DFT results

EuIn4Ir in Cmcm was studied in r2SCAN, where its ρλ product along the least favorable axis equals 27.5 ×10⁻¹⁶ Ω m².
As measured, Sr3P2 (phase not stated) has a density of 2.68 g/cm³. Sr3P2 in Ia-3 was studied in r2SCAN+rVV10, where its shear elastic modulus equals 14.5 GPa, its Young's modulus E equals 38.4 GPa, its transverse contraction ratio equals 0.32, its volumetric mass density equals 3.02 g cm⁻³, its K equals 35.6 GPa and its elastic anisotropy index Aᵁ equals 0.14.
Within r2SCAN, AgMg17Zn11 in Cm is found to have a plasma energy of 4.27 eV, an RMS Fermi velocity of 6.29 ×10⁵ m/s, a ρλ of 18.4 ×10⁻¹⁶ Ω m², an ω_p,min of 4.21 eV, a largest intraband plasma frequency of 4.36 eV and a product of resistivity and electron mean free path along the most favourable axis of 17.7 ×10⁻¹⁶ Ω m².
BrCsF2Ge in P21/m was studied in r2SCAN+rVV10 shifted to the HSE06 gap, where its n_∞ equals 1.74, its high-frequency dielectric constant equals 3.04, its refractive index at a wavelength of 589 nm equals 1.79, its long-wavelength birefringence equals 0.298, its birefringence (λ = 589 nm) equals 0.365 and its constringence equals 21.